{"formula": "the gas-phase dissociative electron attachment e⁻ + nBuSH → CH3CH2CH2CH2S + H⁻", "case": "parent molecule: 1-butanethiol", "xc": "CCSD(T)//ωB97X-D3(BJ)", "remark": "not checked against measurements", "thermochemical threshold at 0 K [eV]": 2.95}
{"formula": "gas-phase DEA channel GeH2(NH3) + e⁻ → GeH2⁻ + NH3", "xc": "PBE0-D3(BJ)//ωB97X-D3(BJ)", "remark": "not checked against measurements", "thermochemical threshold at 0 K [eV]": -0.18}
{"formula": "electron-attachment-induced fragmentation of vapor-phase CF2Cl2 into CFCl2⁻ and neutral F", "xc": "CCSD(T)//ωB97X-D3(BJ)", "remark": "not checked against measurements", "thermochemical threshold at 0 K [eV]": 2.82}
{"formula": "gas-phase ion-pair formation e⁻ + InMe2(OCH2CF3) → InMe(OCH2CF3)⁺ + CH3⁻ + e⁻", "xc": "r2SCAN-D4//ωB97X-D3(BJ)", "remark": "not checked against measurements", "thermochemical threshold at 0 K [eV]": 9.15}
{"formula": "electron-attachment-induced fragmentation of vapor-phase FeCl2(CO)2 into FeCl(CO)2⁻ and neutral Cl", "xc": "PBE0-D3(BJ)//ωB97X-D3(BJ)", "remark": "not checked against measurements", "thermochemical threshold at 0 K [eV]": 1.23}
{"formula": "gas-phase dissociative ionization e⁻ + YCl2(OMe) → YCl2 + OCH3⁺ (rearranged) + 2 e⁻", "xc": "PBE0-D3(BJ)//ωB97X-D3(BJ)", "remark": "not checked against measurements", "thermochemical threshold at 0 K [eV]": 12.21}
{"formula": "CoO⁺ formation from gas-phase CoOF (e⁻ + CoOF → CoO⁺ + F + 2e⁻)", "xc": "PBE0-D3(BJ)//ωB97X-D3(BJ)", "remark": "not checked against measurements", "thermochemical threshold at 0 K [eV]": 13.60}
{"formula": "process e⁻ + CoF2(OH) → CoF2 + OH⁻ (dissociative attachment, gas phase)", "xc": "CCSD(T)//ωB97X-D3(BJ)", "remark": "not checked against measurements", "thermochemical threshold at 0 K [eV]": 0.46}
{"formula": "the gas-phase dissociative ionization e⁻ + CH2(SiCl3)2 → SiCl3CH2SiCl2⁺ (rearranged) + Cl + 2 e⁻", "case": "parent molecule: bis(trichlorosilyl)methane", "xc": "r2SCAN-D4//ωB97X-D3(BJ)", "remark": "not checked against measurements", "thermochemical threshold at 0 K [eV]": 11.41}
{"formula": "the gas-phase dissociative ionization e⁻ + Ir(CNMe) → Ir + CNMe⁺ + 2 e⁻", "case": "CNMe: methyl isocyanide", "xc": "r2SCAN-D4//ωB97X-D3(BJ)", "remark": "not checked against measurements", "thermochemical threshold at 0 K [eV]": 14.17}
{"formula": "electron ionization of gaseous BCl(NH2) with neutral loss of BCl to leave NH2⁺ and 2 free electrons", "xc": "ωB97M-V//ωB97X-D3(BJ)", "remark": "not checked against measurements", "thermochemical threshold at 0 K [eV]": 15.09}
{"formula": "gas-phase Ru(C2H4)⁺ production via e⁻ + Ru(C2H4)(CO) → Ru(C2H4)⁺ + CO + 2e⁻", "xc": "PBE0-D3(BJ)//ωB97X-D3(BJ)", "remark": "not checked against measurements; a ground state's spin is unsure", "thermochemical threshold at 0 K [eV]": 8.84}
{"formula": "gas-phase ion-pair formation e⁻ + SiF2(NEtMe) → SiF(NEtMe)⁺ + F⁻ + e⁻", "xc": "PBE0-D3(BJ)//ωB97X-D3(BJ)", "remark": "not checked against measurements", "thermochemical threshold at 0 K [eV]": 9.82}
{"formula": "gas-phase dissociative electron attachment e⁻ + MoCp2H2 → MoCpH2⁻ + Cp", "xc": "r2SCAN-D4//ωB97X-D3(BJ)", "remark": "not checked against measurements; the double hybrid and the other functionals disagree", "thermochemical threshold at 0 K [eV]": 3.64}
{"formula": "dissociative electron ionisation of an isolated SnH2(OH) molecule giving neutral SnH(OH), H⁺ and 2 outgoing electrons", "xc": "B2GP-PLYP-D3(BJ)//ωB97X-D3(BJ)", "remark": "not checked against measurements", "thermochemical threshold at 0 K [eV]": 14.96}
{"formula": "gas-phase ion-pair formation e⁻ + Bi(vinyl)2 → Bi(vinyl)⁺ + C2H3⁻ + e⁻", "xc": "PBE0-D3(BJ)//ωB97X-D3(BJ)", "remark": "not checked against measurements", "thermochemical threshold at 0 K [eV]": 9.14}
{"formula": "electron-attachment-induced fragmentation of vapor-phase SO(OH) into S(OH)⁻ and neutral O", "xc": "B2GP-PLYP-D3(BJ)//ωB97X-D3(BJ)", "remark": "not checked against measurements", "thermochemical threshold at 0 K [eV]": 3.35}
{"formula": "dissociative electron ionisation of an isolated NbOCl2 molecule giving neutral NbCl2, O⁺ and 2 outgoing electrons", "xc": "ωB97M-V//ωB97X-D3(BJ)", "remark": "not checked against measurements", "thermochemical threshold at 0 K [eV]": 21.00}
{"formula": "the gas-phase ion-pair formation e⁻ + BH2Et → BHEt⁺ + H⁻ + e⁻", "xc": "CCSD(T)//ωB97X-D3(BJ)", "remark": "not checked against measurements", "thermochemical threshold at 0 K [eV]": 10.57}
{"formula": "the gas-phase dissociative electron attachment e⁻ + CH2FBr → CH2F + Br⁻", "xc": "CCSD(T)//ωB97X-D3(BJ)", "remark": "not checked against measurements", "thermochemical threshold at 0 K [eV]": -0.36}
{"formula": "dissociative attachment process e + IrCl(CO) → Cl⁻ + Ir(CO) in the gas phase", "xc": "r2SCAN-D4//ωB97X-D3(BJ)", "remark": "not checked against measurements", "thermochemical threshold at 0 K [eV]": -0.05}
{"formula": "electron-attachment-induced fragmentation of vapor-phase SiCl2I into SiClI⁻ and neutral Cl", "xc": "CCSD(T)//ωB97X-D3(BJ)", "remark": "not checked against measurements", "thermochemical threshold at 0 K [eV]": 1.33}
{"formula": "electron-induced ion-pair dissociation of gaseous MnI(CO) into CO⁺ and MnI⁻", "xc": "B2GP-PLYP-D3(BJ)//ωB97X-D3(BJ)", "remark": "not checked against measurements; spin-contaminated", "thermochemical threshold at 0 K [eV]": 12.78}
{"formula": "gas-phase dissociative electron attachment e⁻ + Zr(MeCp) → Zr⁻ + MeCp", "xc": "CCSD(T)//ωB97X-D3(BJ)", "remark": "not checked against measurements; a ground state's spin is unsure; an atom's spin-orbit lowering may be too small", "thermochemical threshold at 0 K [eV]": 3.66}